reaction chain-C6* → CCCCC* + C* on Ru/Si-terminated CsCl-type RuSi(110), chain-C6: a chain of bare carbon atoms / optB88-vdW//rev-vdW-DF2 (remark: the same calculation in rev-vdW-DF2 missed its lab check; the surface itself rearranges; a much lower path may exist) / forward barrier Ea,fwd, referenced to the adsorbed reactant: 1.95 eV
AbC AcB-stacked antiparallel bilayer PtSe2, P⊥ = 2 GPa, sites bottom → top, anions uppercase / HSE06 on r2SCAN+rVV10 geometries (remark: not checked against measurements) / site-averaged interlayer electrostatic potential difference φ_upper − φ_lower: 109.1 mV
Si-I, nitrogen–vacancy pair (N_{Si}–v_{Si}), μ_tot(q = 0) = 1 μB, μ_tot(q = -1) = 0 μB / HSE06 + one-dimensional multiphonon theory (remark: the spin is unsure; such values missed their lab check badly, and real capture can be far faster) / direct nonradiative multiphonon electron capture cross section at room temperature, initial charge state 0: 1.9e-14 cm² / direct nonradiative multiphonon electron capture cross section at T = 150 K, initial charge state 0: 1.2e-14 cm² / direct nonradiative multiphonon electron capture cross section at T = 450 K, initial charge state 0: 2.5e-14 cm² / direct multiphonon electron capture coefficient at room temperature for the defect in charge state 0: 3.9e-07 cm³/s / activation energy of the electron capture cross-section near 300 K, charge state 0: 0.02 eV
amorphous Si3N4 with 4.3×10¹⁴ cm⁻² NH2 and 4.3×10¹⁴ cm⁻² NH, reaction N-H* + Hf(MeCp)2Me(OMe) → N-Hf(MeCp)2(OMe)* + CH4 (Hf(MeCp)2Me(OMe) = methoxo(methyl)bis(methylcyclopentadienyl)hafnium), surface cell area 1.16 nm² / ωB97M-V//r2SCAN+rVV10 (remark: r2SCAN+rVV10 missed its lab check on barriers; its edge-sharing tetrahedra may be unusually reactive; one patch of a glass that a learned potential made; the slab has a lower form) / surface reaction barrier starting from the adsorbed state: 1.14 eV / transition-state energy relative to the separated reactants: -0.03 eV